DFT results

formula  space group  case  theory  remark  result
the intrinsic stacking fault on (111) in a random fcc Au0.917In0.083 alloy  -  without segregation  PBEsol on r2SCAN geometries  the same calculation in r2SCAN missed its lab check  stacking-fault energy γ_SF -13.8 mJ/m²
InSb (indium monoantimonide)  F-43m, cubic  antiphase boundary with (110) as its boundary plane, offset in-plane from the ideal structure, fixed normal stress giving 3% elongation along the normal, incl. work against it  PBEsol on r2SCAN geometries  not checked against measurements  fault energy per unit area 181 mJ/m²
AlSb (aluminium antimonide)  F-43m, cubic  coherent (111) twin boundary, rotational twin, n-type, carrier concentration 2×10^20 cm^-3  r2SCAN  not checked against measurements  fault energy per unit area 13.0 mJ/m²
InN (indium mononitride)  P63mc, hexagonal  IDB* inversion domain boundary on (10-10)  PBEsol on r2SCAN geometries  not checked against measurements  fault energy per unit area 207 mJ/m²
GaN  P63mc  I1 stacking fault on (0001), with 10×10²⁰ free holes per cm³  LDA on r2SCAN geometries  not checked against measurements  fault energy per unit area 19.2 mJ/m²
ZnO  P63mc  I1 stacking fault on (0001), with 10×10²⁰ free electrons per cm³  r2SCAN  not checked against measurements  fault energy per unit area 29.8 mJ/m²
I2 intrinsic stacking fault on (0001) in a random hcp Ru0.833W0.167 alloy  -  no solute enrichment or depletion  r2SCAN  this method missed its lab check  stacking-fault energy γ_SF 507 mJ/m²
Ti (titanium)  P63/mmc, hexagonal  I_1 stacking fault on (0001), 2% biaxial tensile strain in the plane  RPBE on r2SCAN geometries  not checked against measurements  fault energy per unit area 171 mJ/m²
AlAs  F-43m  intrinsic stacking fault on (111), in a short supercell  PBEsol on r2SCAN geometries  the same calculation in r2SCAN missed its lab check on alloys  fault energy per unit area 17.0 mJ/m²
Pb  Fm-3m  coherent twin boundary on (111)  LDA on r2SCAN geometries  not checked against measurements  fault energy per unit area 22.3 mJ/m²
Au (gold)  Fm-3m, cubic  embedded four-layer slab with hexagonal stacking on (111), for the pair of bounding faces  RPBE on r2SCAN geometries  not checked against measurements  fault energy per unit area 51.5 mJ/m²
Ru (elemental ruthenium)  P63/mmc, hexagonal  extrinsic stacking fault (ESF) on (0001)  PBEsol on r2SCAN geometries  not checked against measurements  fault energy per unit area 1006 mJ/m²
BP (boron monophosphide)  F-43m, cubic  embedded four-layer slab with hexagonal stacking on (111), for the pair of bounding faces  HSE06 on r2SCAN geometries  not checked against measurements  fault energy per unit area 179 mJ/m²
Al3Sc (scandium trialuminide)  Pm-3m, cubic  superlattice intrinsic stacking fault (SISF) on (111), one half-crystal displaced by 1/3[-1-12] relative to the other  RPBE on r2SCAN geometries  the same calculation in r2SCAN missed its lab check  fault energy per unit area 197 mJ/m²
(111)-plane intrinsic stacking fault in a random In0.75Ga0.25P solid solution with the zinc blende structure  -  no solute enrichment or depletion  HSE06 on r2SCAN geometries  the same calculation in r2SCAN missed its lab check  stacking-fault energy γ_SF 20.2 mJ/m²
V (vanadium metal)  Im-3m, cubic  coherent (112) twin boundary, after a lateral shift from the ideal structure, 2% in-plane biaxial compressive strain  PBEsol on r2SCAN geometries  not checked against measurements  fault energy per unit area 272 mJ/m²
CdSe (cadmium(II) selenide)  P63mc, hexagonal  IDB* inversion domain boundary on (11-20), after in-plane rigid-body translation from the ideal configuration  r2SCAN  not checked against measurements  fault energy per unit area 110 mJ/m²
SiC (carborundum)  P63mc, hexagonal  stacking fault with Zhdanov notation (4,2) on (0001), 4H polytype, Zhdanov notation read towards the Si face  PBEsol on r2SCAN geometries  not checked against measurements  fault energy per unit area 8.1 mJ/m²
MoSi2 (moly disilicide)  I4/mmm, tetragonal  (110)-plane stacking fault, fault vector 1/4[1-11], 2% in-plane biaxial tensile strain  PBEsol on r2SCAN geometries  the same calculation in r2SCAN missed its lab check  fault energy per unit area 187 mJ/m²
Ta (elemental tantalum)  Im-3m, cubic  coherent (112) twin boundary, laterally shifted from the ideal geometry, under 2% biaxial tension in the fault plane  PBEsol on r2SCAN geometries  not checked against measurements  fault energy per unit area 258 mJ/m²
BAs (boron monoarsenide)  F-43m, cubic  coherent (111) twin boundary, rotational twin, n-type, carrier concentration 10×10^20 cm^-3  HSE06 on r2SCAN geometries  not checked against measurements; the cell has little or no gap  fault energy per unit area 29.8 mJ/m²
InP (indium monophosphide)  F-43m, cubic  coherent (111) twin boundary, rotational twin, n-type, carrier concentration 2×10^20 cm^-3  PBEsol on r2SCAN geometries  not checked against measurements  fault energy per unit area 10.0 mJ/m²
(111)-plane intrinsic stacking fault in a random CdTe0.5Se0.5 solid solution with the zinc blende structure  -  no solute enrichment or depletion  HSE06 on r2SCAN geometries  the same calculation in r2SCAN missed its lab check  stacking-fault energy γ_SF 4.0 mJ/m²
AlN (aluminium nitride)  P63mc, hexagonal  I_1 stacking fault on (0001), free-electron density of 10×10²⁰ /cm³  r2SCAN  not checked against measurements  fault energy per unit area -7.5 mJ/m²